crystal & symmetry & functional & enthalpy of formation [eV per atom] \\
\hline
Y2Mo2O7 & I4_1/a & r2SCAN+U & -2.96 \\
ZrNBr & Pmmn & r2SCAN+rVV10 & -1.90 \\